{"formula": "Y2MnGa3", "sg": "#194", "xc": "HSE06 hybrid DFT", "density of states within about 0.4 eV of the Fermi level [states/eV per atom]": 0.444, "spin polarisation near the Fermi level [%]": 16.06, "shear modulus (Hill average) [GPa]": 51.14, "Young's modulus (Hill average) [GPa]": 124.4, "elastic constant C11 [GPa]": 138.2, "elastic constant C12 [GPa]": 38.78}
{"formula": "PtAuGa2", "sg": "#164", "xc": "WC", "remark": "doubtful: it includes the strain energy of another functional's geometry", "energy of formation [eV/atom]": -0.37}
{"formula": "CsRbAgSb", "sg": "P21/m", "xc": "r2SCAN meta-GGA", "lattice constant a [Å]": 6.709, "lattice constant b [Å]": 6.649, "lattice constant c [Å]": 7.520}
{"formula": "antiperovskite La3InO", "sg": "Pm-3m", "case": "neutral O vacancy, 40-atom cell, from the pure elements", "xc": "HSE06 hybrid DFT", "remark": "doubtful: it includes the strain energy of another functional's geometry", "defect formation energy [eV]": 6.98}
{"formula": "NiIn3", "sg": "#136", "xc": "PET-OMat-S (machine-learned potential)", "bulk modulus [GPa]": 58}
{"formula": "MnNi5", "sg": "#65", "case": "(1 0 0)-oriented surface, 3.5 Å film", "xc": "vdW-DF-cx", "work function [eV]": 4.47}
{"formula": "LuPdSn", "sg": "#157", "case": "Y incorporated on the Lu sublattice (YLu), 1 in 9", "xc": "HISS", "density of states within about 0.4 eV of the Fermi level [states/eV per atom]": 0.317}
{"formula": "Pb3Zn2S2Te3", "sg": "Cm", "case": "(010) surface, 6.1 Å film", "xc": "HSE06 hybrid DFT", "computed band gap [eV]": 0.82}
{"formula": "ordered Sn0.25Si0.75", "sg": "#156", "case": "As incorporated on the Sn sublattice (AsSn) (site 2 of 2), 1 in 8", "xc": "TM", "remark": "doubtful: it includes the strain energy of another functional's geometry", "substitution energy [eV]": 0.05}
{"formula": "Hg4Zn6SeSTe8", "sg": "#8", "xc": "Stillinger-Weber (force field)", "transverse speed of sound in a polycrystal [km/s]": 1.669, "elastic Debye temperature [K]": 181.6}
{"formula": "RbAg2Cl3", "case": "(010) film, about 8 Å thick (on the ordered crystal's own axes), with Cu for the outermost Ag", "xc": "GGA-PBEsol", "mean distance to the nearest neighbour [Å]": 2.541, "height between the outermost atoms [Å]": 5.407, "distance from a replaced site to the nearest atom of the rest of the film [Å]": 2.284}
{"formula": "ZrNi4Ga", "sg": "#216", "case": "neutral Ga-on-Zr antisite (GaZr), 24-atom cell, from the pure elements", "xc": "OFR2", "remark": "doubtful: it includes the strain energy of another functional's geometry", "defect formation energy [eV]": 1.80}
{"formula": "YRu2Zn2C", "sg": "#123", "case": "neutral H at an interstitial site (H_i), 24-atom cell", "xc": "DFT-LDA", "density of states within about 0.4 eV of the Fermi level [states/eV per atom]": 0.447}
{"formula": "NbPdCu4", "sg": "#216", "case": "neutral Nb monovacancy (VNb), 24-atom cell, from the pure elements", "xc": "HSE06 hybrid DFT", "remark": "doubtful: it includes the strain energy of another functional's geometry", "defect formation energy [eV]": 1.35}
{"formula": "In2S2Se", "sg": "#15", "case": "(0 0 1)-oriented surface, 6.0 Å film", "xc": "HSE06 hybrid DFT", "ionization energy [eV]": 6.21}
{"formula": "Ru7Rh2Pt5", "sg": "P3m1", "case": "Fe substituting for Rh (next to 3 Pt, 6 Rh and 3 Ru), 16.7% Fe", "xc": "GGA-PBEsol", "density of states within about 0.4 eV of the Fermi level [states/eV per atom]": 1.124, "spin polarisation near the Fermi level [%]": 2.15, "largest spin moment on one atom [μB]": 2.661}
{"formula": "Ti2V3Cu", "sg": "#166", "xc": "r2SCAN+SOC", "density of states within about 0.4 eV of the Fermi level [states/eV per atom]": 1.114}
{"formula": "W2RuPt", "sg": "#139", "case": "neutral Pt-on-W antisite (PtW), 32-atom cell", "xc": "r2SCAN meta-GGA", "density of states within about 0.4 eV of the Fermi level [states/eV per atom]": 0.488}
{"formula": "ZrTiSeTe3", "sg": "Pm", "case": "Fe substituting for Ti, 25% Fe", "xc": "rVV10", "density of states within about 0.4 eV of the Fermi level [states/eV per atom]": 0.514, "spin polarisation near the Fermi level [%]": -12.97, "net spin moment of the cell [μB]": 1.508, "largest spin moment on one atom [μB]": 1.779}
{"formula": "Mo3Al2C", "sg": "#213", "case": "Zn incorporated on the Al sublattice (ZnAl), 1 in 16", "xc": "PET-OMat-S (machine-learned potential)", "remark": "doubtful: the cells may differ in a second way, such as a distortion that only some of them made, so their differences needn't come from the stated change", "substitution energy [eV]": 0.28}
{"formula": "LaNbO4", "sg": "#4", "case": "neutral La monovacancy (VLa), 24-atom cell, from the pure elements", "xc": "GGA-PBEsol", "defect formation energy [eV]": 13.75}
{"formula": "PtPd2Te3Se3", "case": "isolated sheet", "xc": "DFT-LDA", "remark": "doubtful", "electron affinity [eV]": 4.32}
{"formula": "Ti2Te", "sg": "C2/m", "case": "(100) surface, 14.1 Å film", "xc": "r2SCAN meta-GGA", "mean distance to the nearest neighbour [Å]": 2.752, "distance between the film's outermost nuclei [Å]": 12.23, "shortest distance between two atoms [Å]": 2.687}
{"formula": "β-CsBiS2", "case": "neutral S monovacancy (VS) (6-fold site), 32-atom cell, from the pure elements", "xc": "AM05", "remark": "doubtful: it includes the strain energy of another functional's geometry", "defect formation energy [eV]": 1.47}